Simulation summary

HSE gives CePI [#12] a calculated least direct gap of 1.24 eV.